First-principles data

crystal, system, theory, remark, result
adsorbed CHC(O)CHCC(C)CC on Ru(10-11), -, r2SCAN+rVV10//rev-vdW-DF2, the same calculation in rev-vdW-DF2 missed its lab check, E_f [CH4(g)/H2O(g)/H2(g) reference] 10.05 eV
F on O's site in amorphous InGaZnO4 (cooled at 270 K/ps), "at an O site originally bonded to Ga at 1.90 Å, Zn at 1.98 Å, Zn at 2.05 Å, In at 2.19 Å, Fermi level at the conduction band minimum, against ½F2 and ½O2", r²SCAN, a learned potential made the glass; not checked against measurements; one site in one model, charged-state formation energy (q = +1) -1.05 eV
adsorbed Mo(CO)2 on Mo(110), -, r2SCAN+rVV10//rev-vdW-DF2, the same calculation in rev-vdW-DF2 missed its lab check, "ΔE_form (ref. Mo(s), CH4(g), H2O(g), H2(g)) 2.27 eV"